Q: What does HSE06 give for UNiCu4 [F-43m] (remark: doubtful)?
A: The direction-averaged hole mass m_h (harmonic mean) is 2.479 m_0.